Calculated properties

MnCo2Al (Fm-3m), +0.8% biaxial strain in the (001) plane | PBEsol | calculated electronic band gap: 0.00 eV
orthorhombic Al$_2$GaAs$_2$Sb (Imm2) | r2SCAN+D4 | calculated electronic band gap: 1.33 eV
antiperovskite Mn$_4$N (Pm-3m) | rev-vdW-DF2 | calculated electronic band gap: 0.00 eV
tetragonal Ru$_2$CaGeAs (I4mm) | HSEsol | calculated electronic band gap: 0.00 eV